the reaction Ru(EtCp)(dmpd)* → Ru(EtCp)* + dmpd* on Ru(10-15) precovered with 1.2 (EtCp) per nm², 1.69 nm² cell, dmpd: 2,4-dimethylpentadienyl by rev-vdW-DF2 => transition-state Ru–C bond length for the bond being broken 2.79 Å, magnitude of the imaginary vibrational wavenumber at the saddle point, slab kept rigid 64 cm⁻¹, net adsorbate charge at the transition state from Bader analysis -0.44 e, ZPE difference between transition state and initial state 0.01 eV